[PBE] ScRuSi (space group P-62m): bulk modulus = 159 GPa